Calculated properties

Within r2SCAN+U+rVV10, CsBiVCl6 (space group P312) is found to have a Cs 5p electron count per atom (filled states) of 6.0, a cesium 5p band centre (filled states only, valence band top at zero) of -8.08 eV, a Bi 6s electron count per atom (filled states) of 2.0, a bismuth 6s band centre (filled states only, valence band top at zero) of -10.47 eV, a Bi 6p electron count per atom (filled states) of 1.8 and a V 3d electron count per atom (filled states) of 3.6.
Within r²SCAN, LiSiF5 (space group C2/c) is found to have a Si 3p electron count per atom (filled states) of 0.6, a silicon 3p band centre (filled states only, valence band top at zero) of -4.63 eV, a F 2p electron count per atom (filled states) of 5.7 and a fluorine 2p band centre (filled states only, valence band top at zero) of -2.22 eV.
Within r²SCAN, Sc1 Sn2 Zn2 (space group Cmcm) is found to have a Sn 5p electron count per atom (filled states) of 3.0 and a mean energy of the filled tin 5p states measured from the Fermi level of -3.34 eV.
Au1 La1 Pt1 Si2 (space group P4/nmm) was studied in r²SCAN, where its La 5d electron count per atom (filled states) equals 2.3, its mean energy of the filled lanthanum 5d states measured from the Fermi level equals -2.88 eV, its La 4f electron count per atom (filled states) equals 0.2, its mean energy of the filled lanthanum 4f states measured from the Fermi level equals -2.16 eV, its Pt 5d electron count per atom (filled states) equals 8.9 and its mean energy of the filled platinum 5d states measured from the Fermi level equals -4.53 eV.
Within r²SCAN, Ag2PdF7 (space group C2/c) is found to have an Ag 4d electron count per atom (filled states) of 9.6, a silver 4d band centre (filled states only, valence band top at zero) of -1.80 eV, a Pd 4d electron count per atom (filled states) of 7.6, a palladium 4d band centre (filled states only, valence band top at zero) of -4.13 eV, a F 2p electron count per atom (filled states) of 5.6 and a fluorine 2p band centre (filled states only, valence band top at zero) of -3.64 eV.
Ag5 Mg1 O6 Sb1 (space group P-31c) was studied in r²SCAN, where its O 2p electron count per atom (filled states) equals 5.1 and its oxygen 2p band centre (filled states only, valence band top at zero) equals -3.49 eV.
Ca1 Cl1 Cu1 O3 Sm1 (space group P4/nmm) was studied in r2SCAN+U, where its Sm 5d electron count per atom (filled states) equals 1.3, its samarium 5d band centre (filled states only, valence band top at zero) equals -2.62 eV, its Cu 3d electron count per atom (filled states) equals 9.2, its copper 3d band centre (filled states only, valence band top at zero) equals -3.75 eV, its O 2p electron count per atom (filled states) equals 5.1 and its oxygen 2p band centre (filled states only, valence band top at zero) equals -2.25 eV.
As1 H1 Sr1 Zn1 (space group P4/nmm) was studied in r²SCAN, where its Zn 3d electron count per atom (filled states) equals 10, its zinc 3d band centre (filled states only, valence band top at zero) equals -7.27 eV, its As 4s electron count per atom (filled states) equals 1.8, its arsenic 4s band centre (filled states only, valence band top at zero) equals -10.55 eV, its As 4p electron count per atom (filled states) equals 4.7 and its arsenic 4p band centre (filled states only, valence band top at zero) equals -2.41 eV.
Al2 Ba1 Ga1 Pd2 (space group Cmcm) was studied in r²SCAN, where its Ga 4p electron count per atom (filled states) equals 2.4, its mean energy of the filled gallium 4p states measured from the Fermi level equals -2.96 eV, its Al 3p electron count per atom (filled states) equals 2.3 and its mean energy of the filled aluminum 3p states measured from the Fermi level equals -2.95 eV.
Within r²SCAN, Ag4 Ga7 Zn1 (space group P-3m1) is found to have a Ga 4p electron count per atom (filled states) of 2.2 and a mean energy of the filled gallium 4p states measured from the Fermi level of -4.04 eV.
Th3P4-type U3Sb4 was studied in r2SCAN+rVV10, where its U 6d electron count per atom (filled states) equals 2.7, its U 5f electron count per atom (filled states) equals 3.0, its mean energy of the filled uranium 5f states measured from the Fermi level equals -0.66 eV, its Sb 5s electron count per atom (filled states) equals 1.4, its mean energy of the filled antimony 5s states measured from the Fermi level equals -9.11 eV and its Sb 5p electron count per atom (filled states) equals 3.3.
N2 Te3 Y4 (space group P2_1/c) was studied in r2SCAN+rVV10, where its Y 4d electron count per atom (filled states) equals 1.6, its yttrium 4d band centre (filled states only, valence band top at zero) equals -2.36 eV, its N 2p electron count per atom (filled states) equals 4.1, its nitrogen 2p band centre (filled states only, valence band top at zero) equals -2.14 eV, its Te 5s electron count per atom (filled states) equals 1.7 and its tellurium 5s band centre (filled states only, valence band top at zero) equals -10.39 eV.
Within r²SCAN, Fe1 Ni1 Sb4 (space group P2/m) is found to have a Fe 3d electron count per atom (filled states) of 7.0, a mean energy of the filled iron 3d states measured from the Fermi level of -1.95 eV, a Ni 3d electron count per atom (filled states) of 8.9, a mean energy of the filled nickel 3d states measured from the Fermi level of -2.50 eV, a Sb 5s electron count per atom (filled states) of 1.7 and a mean energy of the filled antimony 5s states measured from the Fermi level of -9.47 eV.
Al4 Ca2 In1 Zn3 (space group P-4m2) was studied in r²SCAN, where its Al 3p electron count per atom (filled states) equals 2.9 and its mean energy of the filled aluminum 3p states measured from the Fermi level equals -2.71 eV.
Within r2SCAN+rVV10, C6H8Cl4N4Pt (space group C2/c) is found to have a H 1s electron count per atom (filled states) of 0.6, a hydrogen 1s band centre (filled states only, valence band top at zero) of -6.76 eV, a Cl 3p electron count per atom (filled states) of 5.4 and a chlorine 3p band centre (filled states only, valence band top at zero) of -1.71 eV.
Within r2SCAN+rVV10, Ni2 P1 Te2 (space group P6_3/mmc) is found to have a Ni 3d electron count per atom (filled states) of 8.8, a mean energy of the filled nickel 3d states measured from the Fermi level of -2.77 eV, a P 3p electron count per atom (filled states) of 3.6, a mean energy of the filled phosphorus 3p states measured from the Fermi level of -4.74 eV, a Te 5s electron count per atom (filled states) of 1.9 and a mean energy of the filled tellurium 5s states measured from the Fermi level of -11.80 eV.
Ba8 Co1 O32 Si8 Ti3 (space group P4) was studied in r2SCAN+U, where its Ba 5p electron count per atom (filled states) equals 5.9, its barium 5p band centre (filled states only, valence band top at zero) equals -10.21 eV, its Co 3d electron count per atom (filled states) equals 6.7, its cobalt 3d band centre (filled states only, valence band top at zero) equals -4.85 eV, its Ti 3d electron count per atom (filled states) equals 2.0 and its titanium 3d band centre (filled states only, valence band top at zero) equals -2.54 eV.
Within r2SCAN+rVV10, Ag2 Cl4 Hg1 (space group I-4) is found to have an Ag 4d electron count per atom (filled states) of 9.9, a silver 4d band centre (filled states only, valence band top at zero) of -1.96 eV, a Hg 5d electron count per atom (filled states) of 10, a mercury 5d band centre (filled states only, valence band top at zero) of -6.24 eV, a Cl 3p electron count per atom (filled states) of 5.6 and a chlorine 3p band centre (filled states only, valence band top at zero) of -2.75 eV.
Within r²SCAN, Ge1 Sb1 Sc4 Se2 (space group P2/m) is found to have a Sb 5s electron count per atom (filled states) of 1.6, a mean energy of the filled antimony 5s states measured from the Fermi level of -10.03 eV, a Sb 5p electron count per atom (filled states) of 4.0, a mean energy of the filled antimony 5p states measured from the Fermi level of -3.00 eV, a Se 4p electron count per atom (filled states) of 4.8 and a mean energy of the filled selenium 4p states measured from the Fermi level of -4.73 eV.
Fe31Si12 (space group P321) was studied in r²SCAN, where its Fe 3d electron count per atom (filled states) equals 6.8, its mean energy of the filled iron 3d states measured from the Fermi level equals -2.77 eV, its Si 3p electron count per atom (filled states) equals 3.3 and its mean energy of the filled silicon 3p states measured from the Fermi level equals -4.57 eV.
Within r²SCAN, Rh6 Sc1 Sn4 (space group P-6m2) is found to have a Sc 3d electron count per atom (filled states) of 1.6, a mean energy of the filled scandium 3d states measured from the Fermi level of -1.99 eV, a Rh 4d electron count per atom (filled states) of 8.5, a mean energy of the filled rhodium 4d states measured from the Fermi level of -2.25 eV, a Sn 5s electron count per atom (filled states) of 1.3 and a mean energy of the filled tin 5s states measured from the Fermi level of -8.12 eV.
Within r2SCAN+rVV10, La1 Pt1 Te1 (space group C2/m) is found to have a La 5d electron count per atom (filled states) of 2.0, a mean energy of the filled lanthanum 5d states measured from the Fermi level of -3.30 eV, a La 4f electron count per atom (filled states) of 0.2, a mean energy of the filled lanthanum 4f states measured from the Fermi level of -2.29 eV, a Pt 5d electron count per atom (filled states) of 9.0 and a mean energy of the filled platinum 5d states measured from the Fermi level of -3.27 eV.
Au3 Bi6 Pt1 (space group P2_1/c) was studied in r2SCAN+rVV10, where its Pt 5d electron count per atom (filled states) equals 9.0, its mean energy of the filled platinum 5d states measured from the Fermi level equals -3.52 eV, its Au 5d electron count per atom (filled states) equals 9.7, its mean energy of the filled gold 5d states measured from the Fermi level equals -4.77 eV, its Bi 6s electron count per atom (filled states) equals 1.9 and its mean energy of the filled bismuth 6s states measured from the Fermi level equals -10.99 eV.
Ag1 Cr1 Ir1 O6 (space group P-31c) was studied in r²SCAN, where its O 2p electron count per atom (filled states) equals 4.8 and its mean energy of the filled oxygen 2p states measured from the Fermi level equals -4.01 eV.